First-principles data

| Compound | Symmetry | Case | Method | Remark | Result |
|---|---|---|---|---|---|
| Cu (fcc) sigma-3 (111)[11̄0] symmetric tilt grain boundary containing S | - | site of lowest segregation energy, one solute atom per 0.66 nm² | r2SCAN | - | shortest S-Cu distance from the solute 2.53 Å; Bader charge of the S solute -0.75 e; Voronoi volume of the S solute 11.9 Å³ |
| 4-layer stack of BN in Ab Bc Cb Bc stacking | - | site letters run upward through the stack, cations lowercase and anions uppercase | rev-vdW-DF2 | not checked against measurements | mean electrostatic potential at layer 2's atoms minus layer 1's (from the bottom) 160.8 mV; mean electrostatic potential at layer 3's atoms minus layer 2's (from the bottom) 4.5 mV; mean electrostatic potential at layer 4's atoms minus layer 3's (from the bottom) -28.2 mV |
| gas-phase dissociative ionization e⁻ + HfCpCl2 → HfCpCl⁺ + Cl + 2 e⁻ | - | - | ωB97M-V//ωB97X-D3(BJ) | not checked against measurements | thermochemical threshold energy at 0 K 11.74 eV |
| decomposition of adsorbed Al(CH₃CH(CH₂)CH₃)F to surface-bound Al(CH₃CH(CH₂)CH₃) and an adsorbed fluorine atom on the Al/Ni-terminated (110) surface of NiAl | - | - | harmonic transition-state theory on rev-vdW-DF2 | this method missed its lab check on barriers | log10 of the forward rate constant in s⁻¹ (200 °C) 5.3; log10 of the forward rate constant in s⁻¹ (300 °C) 6.8; log10 of the forward rate constant in s⁻¹ (400 °C) 7.8; log10 of the backward rate constant in s⁻¹ (300 °C, per site at unit coverages) 13.0 |
| wz-GaN with a cation-site Er concentration of 4.17% | - | unstressed, one Ga₄₆Er₂N₄₈ SQS, uniform polarity inversion across the flat-layer hexagonal state | LDA | the same calculation in r2SCAN+rVV10 missed its lab check; real films switch at far lower fields | intrinsic coercive field from the path's steepest slope (forward) 39.0 MV/cm; intrinsic coercive field from the path's steepest slope (backward) 39.1 MV/cm |
| uncovered (111) face of CoSi₂ with a terminal silicon–cobalt–silicon trilayer | - | surface Si atom (bonded to 3 Co and Si, and to W of the adsorbate; level with the adsorbate-free surface's top heavy atom; one of 2 alike) beside reacted W(CO)6 (split into C5O5W (on Co and Si) and CO (on Co)), coverage = 0.91/nm2 | r2SCAN on r2SCAN+rVV10 geometries | other products may be lower | Bader charge of Si (ground state) 0.45 e; Bader charge of Si (with the core hole, counting its charge) -0.37 e; range of the initial-state Si 2p3/2 shifts over the like atoms (highest less lowest) 0.20 eV |
| H/Si(001)-(2×1) (fully covered apart from the reacting sites) | - | band of the Ge-Cl stretch of Cl bonded to Ge (one mode per cell) at the reacting site after the step SiH2Cl2(g) → SiH2Cl* + Cl* (at neighbouring atoms of two dimers in one row (bare Ge and bare Ge)), lateral cell size 2.4 nm² | rev-vdW-DF2 | the product may have lower forms | mean length of the stretching bonds 2.209 Å |
| β-silicon nitride | - | complex formed by Si-site C and N-site C, charge +2, spin 1/2, on the N site with 3 Si at a mean 1.73 Å, about Cs symmetry, nucleus: Si with 4 N at 1.71 to 1.74 Å, 2.78 Å from the atom with the most spin, mean of 2 alike | HSE06 | the isotropic part lacks core polarization | principal ²⁹Si hyperfine value (smallest in size) -64.1 MHz; principal ²⁹Si hyperfine value (middle in size) -64.4 MHz; principal ²⁹Si hyperfine value (largest in size) -79.3 MHz |
| tungsten | Im3̄m | F interstitial defect | PBEsol | not checked against measurements | formation energy relative to that of F's most stable site 0.63 eV |
| dissociation of adsorbed AlHCl into adsorbed AlH and Cl on Ir(111) | - | - | RPBE//rev-vdW-DF2 | this method puts whole depositions too far uphill; a bond is so stretched that an adsorbate may be little more than its pieces | reaction energy (each species adsorbed separately) 1.46 eV |
| amorphous InGaZnO₄ with a low mass density of 4.75 g cm⁻³ | - | O atom (bonded to 2 In and 1 Ga; to 2 In, 1 Ga and 1 Zn without the defect; 3.21 Å from the defect) at an O vacancy holding one H (charge -1; as H on metal; the missing O was bonded to 1 In and 3 Zn; nearest metals Zn at 1.7 Å, In at 2.0 Å, Zn at 2.3 Å, Zn at 3.1 Å and Zn at 3.2 Å) | LAK on r2SCAN geometries | such values missed their lab check; a learned potential made the glass; it may ionize in a larger cell; metals trap two of the electrons, and in HSE06 such forms are almost never as stable as charge +1 | quadrupole coupling C_Q of ¹⁷O 4.38 MHz |
| OH adsorbed on Al-terminated θ-CuAl₂(001) | - | simulation cell of 1.46 nm² in the surface plane | rev-vdW-DF2 | the surface itself rearranges; may be far too high, as forms that rebuild the surface were set aside | work function (13.7 per nm²) 3.14 eV; work function (15.1 per nm²) 3.29 eV; mean Bader charge per adsorbate (15.1 per nm²) -0.88 e |
| non-crystalline In–Ga–Zn oxide with [In]:[Ga]:[Zn] = 1:4:1 | - | O atom (bonded to 1 In and 2 Ga; 3.28 Å from the defect) at interstitial H (charge -1; as H on metal; nearest metals Ga at 1.6 Å, Ga at 2.5 Å, In at 2.7 Å, Ga at 2.9 Å and Ga at 3.4 Å) | r2SCAN | such values missed their lab check; a learned potential made the glass; usually not the lowest form at this charge | quadrupole coupling C_Q of ¹⁷O 5.15 MHz; field-gradient asymmetry η 0.44 |
| gas-phase dissociation BMe2(OiPr) → BMe(OiPr) + CH3 | - | - | PBE0-D3(BJ)//ωB97X-D3(BJ) | not checked against measurements | bond dissociation energy at 0 K 4.22 eV |
| H-precovered Si₀.₇₅Ge₀.₂₅(001)-(2×1), reaction site excepted, under −1.0% epitaxial strain to match Si | - | reaction Cl* + H* → HCl(g) (recombinative desorption) at the two atoms of one dimer (Ge-Cl and Ge-H), 2.36 nm² slab cell | rev-vdW-DF2//r2SCAN+rVV10 | r2SCAN+rVV10 missed its lab check on barriers; one random arrangement of the alloy | activation barrier 1.58 eV; reverse barrier (from the adsorbed products) 0.03 eV; overall barrier (largest rise from any state to a later one, desorption included) 1.83 eV |
| gas-phase ligand exchange ScCp3 + Al(CH3)3 → Sc(CH3)Cp2 + Al(CH3)2Cp | - | - | r2SCAN-D4//ωB97X-D3(BJ) | not checked against measurements | reaction enthalpy at 298 K 52.0 kJ/mol |
| amorphous In-Ga-Zn oxide (In:Ga:Zn = 3:2:1) | - | O atom (bonded to 2 In and 1 Ga at 1.82 to 2.12 Å) (the higher in coupling of 2 such), defect-free, quenched sample 1 | HSE06 on r2SCAN geometries | such values missed their lab check; a learned potential made the glass | quadrupole coupling C_Q of ¹⁷O 5.71 MHz |
| solid Ga(C14H26N3)(Et)2 (C14H26N3 has SMILES CC(C)(C)NCc1ccc(CNC(C)(C)C)[n-]1) | - | hypothetical molecular crystal isostructural with its aluminum counterpart, space group P21/c, 4 formula units per primitive cell | r2SCAN-D4//rev-vdW-DF2 | the same calculation in rev-vdW-DF2 missed its lab check on differences between like compounds; the molecule's bonding changes as it leaves the crystal | static sublimation energy (no vibrations) 140.1 kJ/mol; sublimation enthalpy at 298 K (estimated as the static energy minus 2RT) 135.1 kJ/mol; D4 dispersion part of the static sublimation energy 84.6 kJ/mol |
| Janus MoSSe (S-Mo-Se from bottom to top) on monolayer MoSe₂ with AbA CaC stacking | - | atomic planes listed from the bottom, A/B/C for anions, layers strained to share one in-plane unit cell | optB86b-vdW | not checked against measurements | valence band maximum relative to the vacuum above -4.745 eV; conduction band minimum relative to the vacuum above -3.940 eV |
| non-crystalline In–Ga–Zn oxide with [In]:[Ga]:[Zn] = 2:1:1 | - | O atom (neighbours Zn at 2.00 Å (which has 4 O), Zn at 2.05 Å (4 O), In at 2.06 Å (5 O), Zn at 2.11 Å (4 O)), quenched structure 3, no defects, broadening of 1 eV, energy axis shifted so the ZnO peak matches experiment | r2SCAN with half a core hole | not checked against measurements; a learned potential made the glass | peak cross-section of the O K-edge absorption (the only peak) 1.25 Mb |
| gas-phase reaction BMe2(NiPr2) → BHMe2 + iPrN=CMe2 | - | - | transition-state theory on CCSD(T)//PBE0-D3(BJ) | not checked against measurements | log10 of the high-pressure rate constant in s⁻¹ (200 °C) -9.8; log10 of the high-pressure rate constant in s⁻¹ (300 °C) -5.7; log10 of the high-pressure rate constant in s⁻¹ (400 °C) -2.8 |
| β-gallium(III) oxide | C2/m | complex formed by an O self-interstitial and an O self-interstitial, ground-state configuration in each charge state | HSE06 | not checked against measurements | lowest principal value of the elastic dipole (positive if it expands the crystal) (charge 0) 8.5 eV; middle principal value of the elastic dipole (positive if it expands the crystal) (charge 0) 13.6 eV; highest principal value of the elastic dipole (positive if it expands the crystal) (charge 0) 44.1 eV |
| CH/NiSi₂(111) (Si-terminated) | - | - | rev-vdW-DF2 | - | net Bader charge on the adsorbate -1.45 e; work function change on adsorption (one adsorbate per 1.15 nm²) 0.00 eV; highest harmonic wavenumber of the adsorbate 3013 cm-1 |
| HfVSi | P4/nmm | DFT-r2SCAN optimised crystal structure | r2SCAN + spin-orbit coupling + Boltzmann transport with a constant mean free path | the same calculation in r2SCAN missed its lab check; so anisotropic that a polycrystal's value can lie far from the mean | apparent carrier density from the size of the mean Hall coefficient at 295 K 4.55 ×10²² cm⁻³; Hall mobility at 295 K per nm of mean free path 0.818 cm²/(V s) |
| halite-type Ga₀.₇₅Sc₀.₂₅N with boron replacing 8.33% of the host cations | - | no applied stress, one SQS realization with cell contents Ga₃₂Sc₁₂B₄N₄₈ | r2SCAN+rVV10 | not checked against measurements | lattice constant a 4.346 Å |
| amorphous AlF3 | - | reaction Al* + 3 F* + SiI4(g) → Al vacancy + AlF2I(g) + SiFI3(g) at a top Al atom (originally bonded to 5 F), 1.39 nm² cell | rev-vdW-DF2//r2SCAN+rVV10 | r2SCAN+rVV10 missed its lab check on which materials etch; one site of one small amorphous model | overall reaction energy per atom removed 3.53 eV |
| amorphous oxide of Ga and Zn in the atomic ratio 1:1 | - | O atom (bonded to 1 Ga and 3 Zn; 2.87 Å from the defect) at an O vacancy holding one H (charge -1; as H on metal; the missing O was bonded to 2 Ga and 1 Zn; nearest metals Ga at 1.9 Å, Zn at 1.9 Å, Ga at 2.4 Å, Zn at 3.2 Å and Ga at 3.3 Å) | r2SCAN | such values missed their lab check; a learned potential made the glass; metals trap two of the electrons, and in HSE06 such forms are almost never as stable as charge +1 | quadrupole coupling C_Q of ¹⁷O 3.24 MHz; field-gradient asymmetry η 0.83 |
| surface reaction CH₃C(CH)CHC(CH₂)CH₂(ads) + O(ads) → CH₃C(C)CHC(CH₂)CH₂(ads) + OH(ads) on Ru(101̄5) | - | - | non-spin-polarized r2SCAN+rVV10//rev-vdW-DF2 | the same calculation in rev-vdW-DF2 missed its lab check; these minima needn't be the lowest | forward barrier from the local minimum just before the transition state 0.564 eV; reverse barrier from the local minimum just after the transition state 0.960 eV |
| amorphous oxide of In and Ga in the atomic ratio 1:2 | - | In atom (neighbours O at 2.09, 2.12, 2.17, 2.22 and 2.31 Å; nearest metal Ga at 3.18 Å; 4.7 Å from the defect) at an O vacancy (charge +1; the missing O was bonded to 3 Ga; nearest metals Ga at 2.0 Å, Ga at 2.1 Å, Ga at 2.4 Å, Ga at 2.8 Å and Ga at 3.3 Å) | r2SCAN | a learned potential made the glass; this form is never the stable one in HSE06 | net s spin on the atom (in its PAW sphere) 0.004 electrons; net p spin on the atom (in its PAW sphere) 0.001 electrons; net d spin on the atom (in its PAW sphere) 0.001 electrons |
| fluorinated hexagonal La2O3(0001), with 15.0 F per nm² | - | surface F atom (bonded to 2 La; 0.1 Å below the surface's top heavy atom; one of 3 alike) | r2SCAN ΔSCF on r2SCAN+rVV10 geometries | its lab check passed, but had no case like this; one of several forms of this termination; the surface is metastable, as it has a lower form; a little less sure, as it converged slowly | core-level F 1s binding energy (from the vacuum level, calibrated to one measured line) 689.51 eV |
| ZrSi | Cmcm | randomly placed Si atoms on Zr sites, 6.2 per 100 lattice sites, or 12% of the Zr sites, atoms at rest, averaged over directions | r2SCAN + Kubo-Greenwood on PBEsol geometries | not checked against measurements; many defects may have changed form on relaxing; not fully relaxed | residual resistivity 147 μΩ cm; residual resistivity per defect concentration 24 μΩ cm per % of sites |
| F interstitial in amorphous In-Ga-Zn-O (In:Ga:Zn = 2:1:3) | - | fluoride site at q = -1, bond lengths F–Zn 2.02 and 2.40 Å, F–In 2.14 Å, EF at the CBM, referenced to ½F₂ | HSE06 | a learned potential made the glass; not checked against measurements; one site in one model | formation energy (charge -1) -3.28 eV |